Computed values

Cs2NaTbBr6 elpasolite by r2SCAN+rVV10 (remark: 4f levels left out) → computed electronic band gap 4.76 eV
Ba4GeN4 [No. 2] by HSE → computed electronic band gap 2.11 eV
Zr2CoRhBi2 [No. 6] by HSE → computed electronic band gap 1.04 eV
gadolinium indate (GdInO3) [No. 185] by HSE → computed electronic band gap 3.44 eV
Ca2TiMoO6 [No. 14] by HSE → computed electronic band gap 1.15 eV
Ce2Ni5Zn2 [No. 166] by r²SCAN → computed electronic band gap 0.00 eV
gallium orthovanadate (GaVO4) [No. 82] by HSE → computed electronic band gap 5.01 eV
Cs2AuHI6 [No. 139] by HSE → computed electronic band gap 1.51 eV
C10H12Br6N4O [No. 43] by HSE → computed electronic band gap 4.52 eV
Cs2RuBr6 [I4/mmm] by HSE → computed electronic band gap 1.67 eV
TiNi4Zn [No. 216] by r²SCAN → computed electronic band gap 0.00 eV
CoHf6N4 [Cmcm] by HSE → computed electronic band gap 0.00 eV